Compound & Symmetry & System & Functional & Remark & Result \\
\hline
nitrided SiO$_2$ film on a 4H-SiC(11$\bar{2}$0) substrate & - & model's 2 Si atoms bonded to three O and one C in the amorphous SiO2 in a stack & PBEsol on HSE06 geometries & atoms' shifts narrowly missed their lab check; one small model of the interface; the frozen core made Si's shifts 12% too large in test molecules; includes this model's interface dipole & mean initial-state Si 2p binding-energy shift (relative to the mean line inside the 4H-SiC) 0.97 eV; lowest initial-state Si 2p binding-energy shift (relative to the mean line inside the 4H-SiC) 0.96 eV; highest initial-state Si 2p binding-energy shift (relative to the mean line inside the 4H-SiC) 0.98 eV \\
Ag/Ru(0001) (single adatom) & - & unreacted with the surface & DFT (PBEsol) & the same calculation in r2SCAN+rVV10 missed its lab check & adatom binding energy E$_b$, free-atom reference (positive = bound) 2.95 eV \\
clean CoSi$_2$(111) terminated by a Si-Co-Si trilayer & - & full inhibitor layer of butanethiol (bound by BuSH → C4H9S* + H*), 1.10 nm² cell, 3.6 molecules per nm² & r2SCAN+rVV10 & - & average length of the S–Co bonds anchoring the molecules to the surface 2.32 Å; average length of the S–Si bonds anchoring the molecules to the surface 2.20 Å; mean Bader charge of the largest adsorbed fragment of a molecule -0.57 e; μ$_{cell}$(inhibited) − μ$_{cell}$(uninhibited), positive for the positive end outward 1.32 e Å \\
zinc-blende GaAs & - & substitutional Sc on the Ga site (ScGa), neutral & HSE06 (partly with r2SCAN force constants) + T-matrix and Boltzmann transport & the same calculation in r2SCAN missed its lab check; from a small supercell, whose images affect the defect strongly & threshold defect concentration (10% decrease in lattice thermal conductivity κ$_{lat}$, 300 K) 1e+19 cm^-3; threshold defect concentration (50% decrease in lattice thermal conductivity κ$_{lat}$, 300 K) 1.8e+20 cm^-3 \\
polar o-ZrO$_2$ with 3.12% of the cations replaced by Mg and 1.56% of the O sites left vacant as compensation & - & clamped to the polar phase's (001) plane at +3% biaxial strain, in its own lowest orientation, one quasi-random Zr31MgO63 cell & HSE06 on r2SCAN+rVV10 geometries & not checked against measurements & highest occupied state relative to that of the polar Pca2_1 film (anion alignment) -0.02 eV; CBM relative to the polar Pca21 film's CBM, anion-aligned 0.05 eV \\
Nb,N-codoped monoclinic HfO$_2$ (P21/c) with Nb on 6.25% of cation sites and N on 3.12% of anion sites & - & stress-free, one quasi-random Hf30Nb2O62N2 cell & r2SCAN+rVV10 & not checked against measurements & minimum pseudocubic lattice parameter 5.084 Å; pseudocubic lattice parameter b$_{pc}$, with a$_{pc}$ ≤ b$_{pc}$ ≤ c$_{pc}$ 5.172 Å; maximum pseudocubic lattice parameter 5.267 Å \\
SiCl$_4$ + H$_2$O → SiCl$_3$OH + HCl (gas-phase protonolysis) & - & - & ωB97M-V//ωB97X-D3(BJ) & this method missed its lab check on activation energies & 298 K activation enthalpy for the singlet channel measured from the separated-reactant asymptote 85.4 kJ mol⁻¹ \\
aqueous-phase reaction of F⁻ with SiH$_2$(OSiH$_3$)–OSiH$_3$ (HSQ cluster model) that breaks the Si–O bond & - & 3 further explicit waters, etchant at 1 mol/L, associative path & r2SCAN-D4/SMD//B3LYP-D4 & this method missed its lab check; rough, as its top isn't a saddle & effective activation Gibbs energy at 25 °C (maximum rise above the lowest preceding minimum, reactants included) 124.5 kJ mol⁻¹; log10 of the pseudo-first-order Eyring rate constant per bond in s⁻¹ at 25 °C and 1 mol/L etchant -9.0 \\
freestanding ZrO$_2$ membrane with (100) faces and 8 cation layers, derived from the tetragonal P42/nmc polymorph & - & indexed on a 3.6 × 3.6 × 5.2 Å cell, with 1 HCl taken up on each face per 37 Å² cell & one-shot HSE06 on r2SCAN+rVV10 orbitals and geometries & not checked against measurements; rough, as the bare film leaves this phase & ΔE$_{ads}$ per HCl vs. the bare slab (exothermic if negative) -1.651 eV \\
wurtzite GaN & P63mc & Sn migration by the vacancy mechanism, path: the lowest for long-range travel within one plane, on Ga's site, paired with a vacancy of Ga, charge -2 & hybrid DFT (HSE06) & a rival form or path lies close; not checked against measurements & ΔP$_{min}$, lowest principal value of the transition-state elastic dipole tensor less the orientational average of the ground-state one (P > 0 for expansion) -6.7 eV; intermediate principal value of the saddle-point elastic dipole tensor relative to the orientation-averaged ground state (positive = expansive) 3.7 eV; ΔP$_{max}$, largest principal elastic dipole of the transition state after subtracting the orientation-averaged ground-state dipole (positive for dilatation of the crystal) 7.6 eV \\
an isolated pair of neutral Ca and Hf atoms & - & lowest electronic state found, head-on collision, by centre-of-mass energy & scalar-relativistic Hartree-Fock & not checked against measurements & distance of closest approach at 300 eV 0.843 Å; distance of closest approach at 1000 eV 0.605 Å; distance of closest approach at 3000 eV 0.4314 Å \\
a-Si$_3$N$_4$ surface bearing 4.3 NH$_2$ groups and 4.3 NH groups per nm² & - & RuO4 adsorbed on a full inhibitor layer of octylphosphonic acid (bound by OctPO3H2 + NH2* → PC8H18O3* + NH3; 4.3 per nm²), 1.16 nm² cell, gas at 10 Pa & transition-state theory on r2SCAN+rVV10 & not checked against measurements; one patch of a glass that a learned potential made; the slab has a lower form; with estimated vibrations & log10 of the equilibrium fractional coverage by the intact molecule at 250 °C, ignoring reactions -7.7 \\